At the HSE12 level, tetragonal ordered Mg$_{0.8}$Zn$_{0.2}$Ag (#123) shows a N(E) within ~0.2 eV of E$_{F}$ of 0.218 states/eV per atom.